Calculated properties

Within RPBE, B2 RuGa is found to have a lattice constant a of 3.0482 Å. Experiment gives it a = 3.01 Å (CsCl type).